First-principles data

Within r²SCAN+rVV10, HI/c-TaN(100), clean surface, distorted (molecularly adsorbed at 0.65 per nm²) (remark: this method missed its lab check; the thin slab distorts; the surface is metastable, as it has a lower form; at best metastable, as a reacted form is lower in r2SCAN+rVV10) is found to have an adsorption energy (negative if bound) of -0.56 eV.

Within DD-RSH-CAM, Si_{S} in wurtzite cadmium sulphide (P63mc) is found to have a transition level above valence band (+4/+2) of 1.17 eV, a transition level below conduction band (+4/+2) of 1.64 eV, a transition level above valence band (+2/0) of 1.59 eV, a transition level below conduction band (+2/0) of 1.22 eV, a transition level above valence band (0/-1) of 2.00 eV and a transition level below conduction band (0/-1) of 0.81 eV.

AlFI2* → AlI2* + F* on Al/Rh-terminated RhAl(110) was studied in optB88-vdW//rev-vdW-DF2 (remark: this method puts whole depositions too far uphill; a bond is so stretched that an adsorbate may be little more than its pieces; a pose with a barely broken bond is lower), where its reaction energy (each species adsorbed separately) equals 1.14 eV.

Within r²SCAN+rVV10, Cr(CO)6 over a complete fcc-hollow H adlayer on Ru(0001) (molecularly adsorbed at 0.99 per nm²) is found to have a net Bader charge on the adsorbate of -0.04 e and a work function change on adsorption of -0.08 eV.

gaseous Ge(NH2)3 (name: triamidogermanium) was studied in ωB97M-V//ωB97X-D3(BJ), where its change in the cation's energy on relaxing from the neutral's geometry equals -1.31 eV and its change in the anion's energy on relaxing from the neutral's geometry equals -0.69 eV.

Within r²SCAN-D4//ωB97X-D3(BJ), the gas-phase reaction e + Fe(C6H6) → Fe⁺ + C6H6 + 2e (remark: not checked against measurements; a ground state's spin is unsure) is found to have a thermochemical threshold energy at 0 K of 8.95 eV.

The band of the Si-H stretch of SiH bonded to three Si (one mode per cell) at the reacting site after the step O-H* + HfCl4 → O-HfCl3* + HCl on Si(100)-2×1 saturated with one OH and one H per dimer (OH groups aligned on one side of the row) (1.2 nm² supercell) was studied in rev-vdW-DF2 (remark: the product may have lower forms), where its mean length of the stretching bonds equals 1.501 Å.

Cu_{Mg} in magnesium oxide (Fm-3m) was studied in DD-RSH-CAM (remark: not converged with the cell's size; less sure for a partly filled d or f shell; the carriers may be the host's own; a charge may not be stable; the host's gap may be too wide; this method missed its lab check), where its transition level above valence band (+2/+1) equals 0.32 eV and its transition level below conduction band (+2/+1) equals 8.21 eV.

HCO(ads) → CO(ads) + H(ads) on Al-terminated Al3Ta(110) was studied in harmonic transition-state theory on rev-vdW-DF2 (remark: this method missed its lab check on barriers), where its log10 of the forward rate constant in s⁻¹ (200 °C) equals 3.4, its log10 of the forward rate constant in s⁻¹ (300 °C) equals 5.1, its log10 of the forward rate constant in s⁻¹ (400 °C) equals 6.4 and its log10 of the backward rate constant in s⁻¹ (300 °C, per site at unit coverages) equals 6.1.

Within HSE06 on r²SCAN geometries, an In atom (bonded to 6 O; to 5 O without the defect; 2.56 Å from the defect) at interstitial H (charge +1; as a hydroxyl; nearest metals Zn at 2.5 Å, In at 2.6 Å, In at 2.7 Å, In at 2.9 Å and In at 3.2 Å) in amorphous In-Ga-Zn oxide (In:Ga:Zn = 2:1:1) (remark: such values missed their lab check, which had only other elements; a learned potential made the glass) is found to have a quadrupole coupling C_Q of ¹¹⁵In of 248 MHz.

Within ωB97M(2)//PBE0-D3(BJ), the gas-phase reaction tmeda → CH3N(CH3)CHCH2 + HN(CH3)2 (tmeda: tetramethylethylenediamine) (remark: not checked against measurements) is found to have a reaction enthalpy at 298 K of 55.0 kJ/mol.

gaseous SiH3(iBu) (name: isobutylsilane) was studied in ωB97M-V//ωB97X-D3(BJ), where its change in the cation's energy on relaxing from the neutral's geometry equals -0.93 eV.

Within PBEsol ΔSCF on r²SCAN+rVV10 geometries, an N atom (bonded to 2 H and C, and to Ir of the surface) of intact adsorbed aniline on O-covered Ir(111) (0.25 ML, fcc sites, 2×2) (at a coverage of 0.98/nm²) (remark: its lab check passed, but had no case like this; a bond of the surface opens) is found to have a core-level N 1s binding energy (from the Fermi level, calibrated to one measured line) of 400.36 eV.

the gas-phase dissociative ionization e⁻ + SiMe3(Me-amd) → SiMe3⁺ + Me-amd + 2 e⁻ (Me-amd: N,N'-dimethylacetamidinato) was studied in B2GP-PLYP-D3(BJ)//ωB97X-D3(BJ) (remark: not checked against measurements), where its thermochemical threshold energy at 0 K equals 10.35 eV.

Ge_{Ga} in alpha-gallium(III) oxide (R-3c) (q = +1) was studied in DFT-r2SCAN, where its on-site force constant of Ge (softest direction) equals 24.4 eV/Å², its on-site force constant of Ge (intermediate direction) equals 28.3 eV/Å² and its on-site force constant of Ge (stiffest direction) equals 28.3 eV/Å².

the formation of [Hg(C6H5N3)(OH)(H2O)]⁺ from [Hg(H2O)6]²⁺ and C6H4N3⁻ with release of 4 H2O in aqueous solution (ligand, in any protonation state: benzotriazole) was studied in r²SCAN-D4/SMD//B3LYP-D4 with 12 explicit outer waters (remark: the same calculation in ωB97M-V/SMD missed its lab check; the method's mean absolute error on like measurements is 1.9 log units), where its log10 of the binding constant at 25 °C equals 9.4.